Calculated properties

a-InGaZnO₄ (low density, 5.24 g/cc), O atom (bonded to 1 In, 1 Ga and 1 Zn at 1.83 to 2.30 Å), pristine structure from quench run 5 by HSE06 on r2SCAN geometries (remark: such values missed their lab check; a learned potential made the glass) -> C_Q (e²qQ/h) of ¹⁷O 4.54 MHz